HSE06 predicts that tetragonal Li₂CaGeO₄ (lithium calcium germanate) [No. 121] has a calculated band gap of 6.2 eV. r²SCAN+rVV10 predicts that Rb2GeSe3 [C2/m] has a formation energy of -1.0 eV per atom. r2SCAN gives the (110) surface of Sr4MnAs4 [P42/nmc] a surface energy of 0.5 J/m². r2SCAN predicts that orthorhombic barium aluminum arsenide (Ba₃AlAs₃) [No. 64] has a bulk modulus of 40 GPa. HSE06 gives Sc2Mo3O12 [Pbcn] (remark: without LO-TO splitting) a highest zone-center phonon frequency of 1034 cm⁻¹. isotropic Eliashberg theory in r²SCAN predicts that C40 TaSi2 [P6222] has a superconducting temperature by isotropic Eliashberg theory in r2SCAN of 0.3 K. In experiments on it, the superconducting temperature is 0.353 K. HSE06 predicts that orthorhombic cadmium zinc sulfide (Cd₂ZnS₃) [No. 44] has a lattice thermal conductivity in its best direction at 300 K by the Boltzmann equation in HSE06 of 12.84 W/(m K). r²SCANh gives rhombohedral sodium lutetium oxide (NaLuO₂) [No. 166] a static dielectric constant of 13.